compound	space group	case	functional	result
L12 TiPd3	Pm-3m	-	SOGGA	density of states N(E) averaged over approximately E_F ± 0.4 eV 0.898 states/eV per atom
Y2Rh3Cu	R-3m	neutral Cu vacancy, 24-atom cell	HSE12	density of states N(E) averaged over approximately E_F ± 0.4 eV 0.516 states/eV per atom
Cr4GeSe8	F-43m	neutral Se-on-Cr antisite, 26-atom cell	DFT (r2SCAN)	density of states N(E) averaged over approximately E_F ± 0.4 eV 0.145 states/eV per atom; spin polarisation in the vicinity of the Fermi level 18.65 %; net spin magnetic moment per cell 20.2 Bohr magnetons; maximum site-projected spin moment 2.993 Bohr magnetons
La4CuO7	C2/m	-	hybrid DFT (HSE06)	density of states N(E) averaged over approximately E_F ± 0.4 eV 0.046 states/eV per atom
Sc2Mn3Fe	P6_3/mmc	Ta replacing Sc (TaSc), 1-in-12 replacement	DFT (PBEsol)	density of states N(E) averaged over approximately E_F ± 0.4 eV 1.127 states/eV per atom; spin polarisation in the vicinity of the Fermi level 3.14 %; net spin magnetic moment per cell 8.348 Bohr magnetons; maximum site-projected spin moment 0.949 Bohr magnetons
TiMo2VS8	P3m1	P replacing S (P_S) (site 2 of 8), 1-in-24 replacement	DFT (r2SCAN)	density of states N(E) averaged over approximately E_F ± 0.4 eV 0.223 states/eV per atom; spin polarisation in the vicinity of the Fermi level 2.82 %; net spin magnetic moment per cell 3.783 Bohr magnetons; maximum site-projected spin moment 0.987 Bohr magnetons
Zn7Al	Fm-3m	neutral Zn vacancy (VZn) (next to 12 Zn), 32-atom simulation cell	TM	density of states N(E) averaged over approximately E_F ± 0.4 eV 0.305 states/eV per atom
LaZn2In	Pmma	-	hybrid DFT (HSE06)	density of states N(E) averaged over approximately E_F ± 0.4 eV 0.348 states/eV per atom